G0W0@ωB97X-D3(BJ)//ωB97X-D3(BJ) gives gaseous BMe2Br (name: bromodimethylborane) a binding energy of occupied level 7 (counted from the highest, with levels of like energy grouped) of 14.9 eV, a binding energy of occupied level 8 (counted from the highest, with levels of like energy grouped) of 15.2 eV and a binding energy of occupied level 9 (counted from the highest, with levels of like energy grouped) of 15.9 eV.
G0W0@ωB97X-D3(BJ)//ωB97X-D3(BJ) predicts that gaseous Hf(MeCp)Me (name: methyl(methylcyclopentadienyl)hafnium) (remark: not checked against measurements; spin-contaminated) has a binding energy of occupied level 7 (counted from the highest, with levels of like energy grouped) of 13.3 eV, a binding energy of occupied level 8 (counted from the highest, with levels of like energy grouped) of 13.7 eV, a binding energy of occupied level 9 (counted from the highest, with levels of like energy grouped) of 14.8 eV, a binding energy of occupied level 10 (counted from the highest, with levels of like energy grouped) of 14.8 eV, a binding energy of occupied level 11 (counted from the highest, with levels of like energy grouped) of 16.9 eV and a binding energy of occupied level 12 (counted from the highest, with levels of like energy grouped) of 17.8 eV.
G0W0@ωB97X-D3(BJ)//ωB97X-D3(BJ) predicts that gaseous SbOF2 (name: difluorooxoantimony) (remark: not checked against measurements) has a binding energy of occupied level 7 (counted from the highest, with levels of like energy grouped) of 14.8 eV, a binding energy of occupied level 8 (counted from the highest, with levels of like energy grouped) of 15.2 eV, a binding energy of occupied level 9 (counted from the highest, with levels of like energy grouped) of 15.9 eV, a binding energy of occupied level 10 (counted from the highest, with levels of like energy grouped) of 16.2 eV, a binding energy of occupied level 11 (counted from the highest, with levels of like energy grouped) of 16.5 eV and a binding energy of occupied level 12 (counted from the highest, with levels of like energy grouped) of 19.5 eV.
G0W0@ωB97X-D3(BJ)//ωB97X-D3(BJ) predicts that gaseous SiF2(OH)2 (name: difluorodihydroxysilane) has a binding energy of occupied level 7 (counted from the highest, with levels of like energy grouped) of 18.6 eV and a binding energy of occupied level 8 (counted from the highest, with levels of like energy grouped) of 19.2 eV.
G0W0@ωB97X-D3(BJ)//ωB97X-D3(BJ) predicts that gaseous ZrCl(OH)2 (name: chlorodihydroxozirconium) (remark: not checked against measurements) has a binding energy of occupied level 7 (counted from the highest, with levels of like energy grouped) of 12.9 eV, a binding energy of occupied level 8 (counted from the highest, with levels of like energy grouped) of 16.8 eV, a binding energy of occupied level 9 (counted from the highest, with levels of like energy grouped) of 17.4 eV, a binding energy of occupied level 10 (counted from the highest, with levels of like energy grouped) of 23.8 eV, a binding energy of occupied level 11 (counted from the highest, with levels of like energy grouped) of 30.2 eV and a binding energy of occupied level 12 (counted from the highest, with levels of like energy grouped) of 36.6 eV.
G0W0@ωB97X-D3(BJ)//ωB97X-D3(BJ) gives gaseous SeCl(OiPr) (name: chloro(isopropoxo)selenium) a binding energy of occupied level 7 (counted from the highest, with levels of like energy grouped) of 13.5 eV, a binding energy of occupied level 8 (counted from the highest, with levels of like energy grouped) of 14.1 eV, a binding energy of occupied level 9 (counted from the highest, with levels of like energy grouped) of 15.5 eV, a binding energy of occupied level 10 (counted from the highest, with levels of like energy grouped) of 15.9 eV, a binding energy of occupied level 11 (counted from the highest, with levels of like energy grouped) of 16.8 eV and a binding energy of occupied level 12 (counted from the highest, with levels of like energy grouped) of 19.5 eV.
G0W0@ωB97X-D3(BJ)//ωB97X-D3(BJ) predicts that gaseous AsO2Br (name: bromodioxoarsenic) has a binding energy of occupied level 7 (counted from the highest, with levels of like energy grouped) of 14.7 eV, a binding energy of occupied level 8 (counted from the highest, with levels of like energy grouped) of 15.3 eV and a binding energy of occupied level 9 (counted from the highest, with levels of like energy grouped) of 19.1 eV.
G0W0@ωB97X-D3(BJ)//ωB97X-D3(BJ) predicts that gaseous Si(vinyl)Cl (name: chloro(vinyl)silicon) has a binding energy of occupied level 7 (counted from the highest, with levels of like energy grouped) of 15.8 eV, a binding energy of occupied level 8 (counted from the highest, with levels of like energy grouped) of 17.0 eV and a binding energy of occupied level 9 (counted from the highest, with levels of like energy grouped) of 19.6 eV.
G0W0@ωB97X-D3(BJ)//ωB97X-D3(BJ) predicts that gaseous ScCl2(NCO) (name: dichloro(isocyanato)scandium) (remark: not checked against measurements) has a binding energy of occupied level 7 (counted from the highest, with levels of like energy grouped) of 16.0 eV, a binding energy of occupied level 8 (counted from the highest, with levels of like energy grouped) of 16.3 eV, a binding energy of occupied level 9 (counted from the highest, with levels of like energy grouped) of 17.8 eV, a binding energy of occupied level 10 (counted from the highest, with levels of like energy grouped) of 24.4 eV, a binding energy of occupied level 11 (counted from the highest, with levels of like energy grouped) of 28.6 eV and a binding energy of occupied level 12 (counted from the highest, with levels of like energy grouped) of 34.1 eV.
G0W0@ωB97X-D3(BJ)//ωB97X-D3(BJ) predicts that gaseous Ta(NEt2)3 (name: tris(diethylamido)tantalum) (remark: not checked against measurements) has a binding energy of occupied level 7 (counted from the highest, with levels of like energy grouped) of 12.1 eV, a binding energy of occupied level 8 (counted from the highest, with levels of like energy grouped) of 12.5 eV, a binding energy of occupied level 9 (counted from the highest, with levels of like energy grouped) of 13.0 eV, a binding energy of occupied level 10 (counted from the highest, with levels of like energy grouped) of 13.2 eV, a binding energy of occupied level 11 (counted from the highest, with levels of like energy grouped) of 13.4 eV and a binding energy of occupied level 12 (counted from the highest, with levels of like energy grouped) of 13.7 eV.
G0W0@ωB97X-D3(BJ)//ωB97X-D3(BJ) predicts that gaseous Ge(hmds)(OH) (name: (bis(trimethylsilyl)amido)(hydroxo)germanium) has a binding energy of occupied level 7 (counted from the highest, with levels of like energy grouped) of 11.8 eV, a binding energy of occupied level 8 (counted from the highest, with levels of like energy grouped) of 12.5 eV, a binding energy of occupied level 9 (counted from the highest, with levels of like energy grouped) of 13.2 eV, a binding energy of occupied level 10 (counted from the highest, with levels of like energy grouped) of 13.6 eV, a binding energy of occupied level 11 (counted from the highest, with levels of like energy grouped) of 13.6 eV and a binding energy of occupied level 12 (counted from the highest, with levels of like energy grouped) of 13.7 eV.
G0W0@ωB97X-D3(BJ)//ωB97X-D3(BJ) gives gaseous Ru(allyl)I(CO) (name: (allyl)(carbonyl)iodoruthenium) (remark: not checked against measurements) a binding energy of occupied level 7 (counted from the highest, with levels of like energy grouped) of 10.9 eV, a binding energy of occupied level 8 (counted from the highest, with levels of like energy grouped) of 12.4 eV, a binding energy of occupied level 9 (counted from the highest, with levels of like energy grouped) of 14.4 eV, a binding energy of occupied level 10 (counted from the highest, with levels of like energy grouped) of 15.5 eV, a binding energy of occupied level 11 (counted from the highest, with levels of like energy grouped) of 15.7 eV and a binding energy of occupied level 12 (counted from the highest, with levels of like energy grouped) of 15.8 eV.
G0W0@ωB97X-D3(BJ)//ωB97X-D3(BJ) gives gaseous TaF5(PH3) (name: pentafluoro(phosphine)tantalum) (remark: not checked against measurements) a binding energy of occupied level 7 (counted from the highest, with levels of like energy grouped) of 16.7 eV, a binding energy of occupied level 8 (counted from the highest, with levels of like energy grouped) of 17.0 eV, a binding energy of occupied level 9 (counted from the highest, with levels of like energy grouped) of 17.3 eV, a binding energy of occupied level 10 (counted from the highest, with levels of like energy grouped) of 22.8 eV, a binding energy of occupied level 11 (counted from the highest, with levels of like energy grouped) of 35.7 eV and a binding energy of occupied level 12 (counted from the highest, with levels of like energy grouped) of 36.6 eV.
G0W0@ωB97X-D3(BJ)//ωB97X-D3(BJ) gives gaseous WCl5(NCMe) (name: (acetonitrile)pentachlorotungsten) (remark: not checked against measurements) a binding energy of occupied level 7 (counted from the highest, with levels of like energy grouped) of 12.6 eV, a binding energy of occupied level 8 (counted from the highest, with levels of like energy grouped) of 12.7 eV, a binding energy of occupied level 9 (counted from the highest, with levels of like energy grouped) of 12.9 eV, a binding energy of occupied level 10 (counted from the highest, with levels of like energy grouped) of 13.2 eV, a binding energy of occupied level 11 (counted from the highest, with levels of like energy grouped) of 13.3 eV and a binding energy of occupied level 12 (counted from the highest, with levels of like energy grouped) of 13.7 eV.
G0W0@ωB97X-D3(BJ)//ωB97X-D3(BJ) predicts that gaseous WI6 (name: tungsten hexaiodide) (remark: not checked against measurements) has a binding energy of occupied level 7 (counted from the highest, with levels of like energy grouped) of 13.3 eV, a binding energy of occupied level 8 (counted from the highest, with levels of like energy grouped) of 20.9 eV and a binding energy of occupied level 9 (counted from the highest, with levels of like energy grouped) of 21.9 eV.
G0W0@ωB97X-D3(BJ)//ωB97X-D3(BJ) predicts that gaseous IrCp(CO)(py) (name: carbonyl(cyclopentadienyl)(pyridine)iridium) (remark: not checked against measurements) has a binding energy of occupied level 7 (counted from the highest, with levels of like energy grouped) of 10.2 eV, a binding energy of occupied level 8 (counted from the highest, with levels of like energy grouped) of 11.3 eV, a binding energy of occupied level 9 (counted from the highest, with levels of like energy grouped) of 12.2 eV, a binding energy of occupied level 10 (counted from the highest, with levels of like energy grouped) of 12.9 eV, a binding energy of occupied level 11 (counted from the highest, with levels of like energy grouped) of 13.6 eV and a binding energy of occupied level 12 (counted from the highest, with levels of like energy grouped) of 13.8 eV.
G0W0@ωB97X-D3(BJ)//ωB97X-D3(BJ) gives gaseous WO2F (name: fluorodioxotungsten) (remark: not checked against measurements) a binding energy of occupied level 7 (counted from the highest, with levels of like energy grouped) of 14.8 eV, a binding energy of occupied level 8 (counted from the highest, with levels of like energy grouped) of 16.5 eV, a binding energy of occupied level 9 (counted from the highest, with levels of like energy grouped) of 17.4 eV, a binding energy of occupied level 10 (counted from the highest, with levels of like energy grouped) of 28.9 eV and a binding energy of occupied level 11 (counted from the highest, with levels of like energy grouped) of 37.2 eV.
G0W0@ωB97X-D3(BJ)//ωB97X-D3(BJ) predicts that gaseous MeSO3H (name: methanesulfonic acid) has a binding energy of occupied level 7 (counted from the highest, with levels of like energy grouped) of 16.3 eV, a binding energy of occupied level 8 (counted from the highest, with levels of like energy grouped) of 17.1 eV, a binding energy of occupied level 9 (counted from the highest, with levels of like energy grouped) of 17.5 eV and a binding energy of occupied level 10 (counted from the highest, with levels of like energy grouped) of 18.7 eV.
G0W0@ωB97X-D3(BJ)//ωB97X-D3(BJ) gives gaseous W(CO)3(NH3) (name: amminetricarbonyltungsten) (remark: not checked against measurements) a binding energy of occupied level 7 (counted from the highest, with levels of like energy grouped) of 15.3 eV, a binding energy of occupied level 8 (counted from the highest, with levels of like energy grouped) of 17.1 eV, a binding energy of occupied level 9 (counted from the highest, with levels of like energy grouped) of 17.8 eV, a binding energy of occupied level 10 (counted from the highest, with levels of like energy grouped) of 19.3 eV, a binding energy of occupied level 11 (counted from the highest, with levels of like energy grouped) of 30.5 eV and a binding energy of occupied level 12 (counted from the highest, with levels of like energy grouped) of 32.6 eV.
G0W0@ωB97X-D3(BJ)//ωB97X-D3(BJ) predicts that gaseous Rh(C4H6) (name: (butadiene)rhodium) (remark: not checked against measurements) has a binding energy of occupied level 7 (counted from the highest, with levels of like energy grouped) of 8.6 eV, a binding energy of occupied level 8 (counted from the highest, with levels of like energy grouped) of 9.8 eV, a binding energy of occupied level 9 (counted from the highest, with levels of like energy grouped) of 10.4 eV, a binding energy of occupied level 10 (counted from the highest, with levels of like energy grouped) of 11.8 eV, a binding energy of occupied level 11 (counted from the highest, with levels of like energy grouped) of 13.0 eV and a binding energy of occupied level 12 (counted from the highest, with levels of like energy grouped) of 14.2 eV.
G0W0@ωB97X-D3(BJ)//ωB97X-D3(BJ) predicts that gaseous Si(NH2)(OMe)2 (name: amidodimethoxosilicon) (remark: not checked against measurements) has a binding energy of occupied level 7 (counted from the highest, with levels of like energy grouped) of 12.2 eV, a binding energy of occupied level 8 (counted from the highest, with levels of like energy grouped) of 12.3 eV, a binding energy of occupied level 9 (counted from the highest, with levels of like energy grouped) of 14.6 eV, a binding energy of occupied level 10 (counted from the highest, with levels of like energy grouped) of 15.3 eV, a binding energy of occupied level 11 (counted from the highest, with levels of like energy grouped) of 15.6 eV and a binding energy of occupied level 12 (counted from the highest, with levels of like energy grouped) of 15.9 eV.
G0W0@ωB97X-D3(BJ)//ωB97X-D3(BJ) predicts that gaseous Ir(MeCp) (name: (methylcyclopentadienyl)iridium) (remark: not checked against measurements) has a binding energy of occupied level 7 (counted from the highest, with levels of like energy grouped) of 9.6 eV, a binding energy of occupied level 8 (counted from the highest, with levels of like energy grouped) of 10.2 eV, a binding energy of occupied level 9 (counted from the highest, with levels of like energy grouped) of 10.5 eV, a binding energy of occupied level 10 (counted from the highest, with levels of like energy grouped) of 12.6 eV, a binding energy of occupied level 11 (counted from the highest, with levels of like energy grouped) of 12.9 eV and a binding energy of occupied level 12 (counted from the highest, with levels of like energy grouped) of 13.1 eV.
G0W0@ωB97X-D3(BJ)//ωB97X-D3(BJ) predicts that gaseous Ir(MeCp)(chd) (name: (1,3-cyclohexadiene)(methylcyclopentadienyl)iridium) (remark: not checked against measurements) has a binding energy of occupied level 7 (counted from the highest, with levels of like energy grouped) of 11.6 eV, a binding energy of occupied level 8 (counted from the highest, with levels of like energy grouped) of 12.3 eV, a binding energy of occupied level 9 (counted from the highest, with levels of like energy grouped) of 12.6 eV, a binding energy of occupied level 10 (counted from the highest, with levels of like energy grouped) of 12.9 eV, a binding energy of occupied level 11 (counted from the highest, with levels of like energy grouped) of 13.3 eV and a binding energy of occupied level 12 (counted from the highest, with levels of like energy grouped) of 13.4 eV.
G0W0@ωB97X-D3(BJ)//ωB97X-D3(BJ) predicts that gaseous RhCl4 (name: rhodium tetrachloride) (remark: not checked against measurements) has a binding energy of occupied level 7 (counted from the highest, with levels of like energy grouped) of 12.7 eV, a binding energy of occupied level 8 (counted from the highest, with levels of like energy grouped) of 13.0 eV, a binding energy of occupied level 9 (counted from the highest, with levels of like energy grouped) of 13.3 eV, a binding energy of occupied level 10 (counted from the highest, with levels of like energy grouped) of 14.0 eV, a binding energy of occupied level 11 (counted from the highest, with levels of like energy grouped) of 14.2 eV and a binding energy of occupied level 12 (counted from the highest, with levels of like energy grouped) of 14.6 eV.
G0W0@ωB97X-D3(BJ)//ωB97X-D3(BJ) gives gaseous BH(NEt2) (name: (diethylamido)hydridoboron) (remark: not checked against measurements) a binding energy of occupied level 7 (counted from the highest, with levels of like energy grouped) of 14.3 eV, a binding energy of occupied level 8 (counted from the highest, with levels of like energy grouped) of 14.6 eV, a binding energy of occupied level 9 (counted from the highest, with levels of like energy grouped) of 15.2 eV, a binding energy of occupied level 10 (counted from the highest, with levels of like energy grouped) of 15.5 eV, a binding energy of occupied level 11 (counted from the highest, with levels of like energy grouped) of 16.5 eV and a binding energy of occupied level 12 (counted from the highest, with levels of like energy grouped) of 17.5 eV.
G0W0@ωB97X-D3(BJ)//ωB97X-D3(BJ) gives gaseous BMe(OEt) (name: ethoxo(methyl)boron) (remark: not checked against measurements) a binding energy of occupied level 7 (counted from the highest, with levels of like energy grouped) of 13.9 eV, a binding energy of occupied level 8 (counted from the highest, with levels of like energy grouped) of 14.1 eV, a binding energy of occupied level 9 (counted from the highest, with levels of like energy grouped) of 14.2 eV, a binding energy of occupied level 10 (counted from the highest, with levels of like energy grouped) of 14.3 eV, a binding energy of occupied level 11 (counted from the highest, with levels of like energy grouped) of 14.6 eV and a binding energy of occupied level 12 (counted from the highest, with levels of like energy grouped) of 15.2 eV.
G0W0@ωB97X-D3(BJ)//ωB97X-D3(BJ) predicts that gaseous ReBr (name: rhenium monobromide) (remark: not checked against measurements; a ground state's spin is unsure) has a binding energy of occupied level 7 (counted from the highest, with levels of like energy grouped) of 11.9 eV, a binding energy of occupied level 8 (counted from the highest, with levels of like energy grouped) of 12.8 eV, a binding energy of occupied level 9 (counted from the highest, with levels of like energy grouped) of 22.7 eV and a binding energy of occupied level 10 (counted from the highest, with levels of like energy grouped) of 23.3 eV.
G0W0@ωB97X-D3(BJ)//ωB97X-D3(BJ) gives gaseous Re(O)H (name: hydridooxorhenium) (remark: not checked against measurements; a ground state's spin is unsure) a binding energy of occupied level 7 (counted from the highest, with levels of like energy grouped) of 13.9 eV, a binding energy of occupied level 8 (counted from the highest, with levels of like energy grouped) of 14.0 eV, a binding energy of occupied level 9 (counted from the highest, with levels of like energy grouped) of 14.4 eV, a binding energy of occupied level 10 (counted from the highest, with levels of like energy grouped) of 14.7 eV and a binding energy of occupied level 11 (counted from the highest, with levels of like energy grouped) of 29.1 eV.
G0W0@ωB97X-D3(BJ)//ωB97X-D3(BJ) predicts that gaseous Pt(MeCp) (name: (methylcyclopentadienyl)platinum) (remark: not checked against measurements) has a binding energy of occupied level 7 (counted from the highest, with levels of like energy grouped) of 9.3 eV, a binding energy of occupied level 8 (counted from the highest, with levels of like energy grouped) of 9.5 eV, a binding energy of occupied level 9 (counted from the highest, with levels of like energy grouped) of 10.4 eV, a binding energy of occupied level 10 (counted from the highest, with levels of like energy grouped) of 12.0 eV, a binding energy of occupied level 11 (counted from the highest, with levels of like energy grouped) of 12.4 eV and a binding energy of occupied level 12 (counted from the highest, with levels of like energy grouped) of 12.9 eV.
G0W0@ωB97X-D3(BJ)//ωB97X-D3(BJ) gives gaseous AlCl(NMe2) (name: chloro(dimethylamido)aluminium) (remark: not checked against measurements) a binding energy of occupied level 7 (counted from the highest, with levels of like energy grouped) of 14.1 eV, a binding energy of occupied level 8 (counted from the highest, with levels of like energy grouped) of 14.1 eV, a binding energy of occupied level 9 (counted from the highest, with levels of like energy grouped) of 15.3 eV, a binding energy of occupied level 10 (counted from the highest, with levels of like energy grouped) of 15.7 eV, a binding energy of occupied level 11 (counted from the highest, with levels of like energy grouped) of 16.4 eV and a binding energy of occupied level 12 (counted from the highest, with levels of like energy grouped) of 20.5 eV.
G0W0@ωB97X-D3(BJ)//ωB97X-D3(BJ) predicts that gaseous TaCl4(OiPr) (name: tetrachloro(isopropoxo)tantalum) (remark: not checked against measurements) has a binding energy of occupied level 7 (counted from the highest, with levels of like energy grouped) of 13.5 eV, a binding energy of occupied level 8 (counted from the highest, with levels of like energy grouped) of 13.5 eV, a binding energy of occupied level 9 (counted from the highest, with levels of like energy grouped) of 14.0 eV, a binding energy of occupied level 10 (counted from the highest, with levels of like energy grouped) of 14.3 eV, a binding energy of occupied level 11 (counted from the highest, with levels of like energy grouped) of 14.3 eV and a binding energy of occupied level 12 (counted from the highest, with levels of like energy grouped) of 14.6 eV.
G0W0@ωB97X-D3(BJ)//ωB97X-D3(BJ) predicts that gaseous In(MeCp)Me (name: methyl(methylcyclopentadienyl)indium) (remark: not checked against measurements) has a binding energy of occupied level 7 (counted from the highest, with levels of like energy grouped) of 12.2 eV, a binding energy of occupied level 8 (counted from the highest, with levels of like energy grouped) of 12.5 eV, a binding energy of occupied level 9 (counted from the highest, with levels of like energy grouped) of 13.2 eV, a binding energy of occupied level 10 (counted from the highest, with levels of like energy grouped) of 13.6 eV, a binding energy of occupied level 11 (counted from the highest, with levels of like energy grouped) of 13.9 eV and a binding energy of occupied level 12 (counted from the highest, with levels of like energy grouped) of 14.4 eV.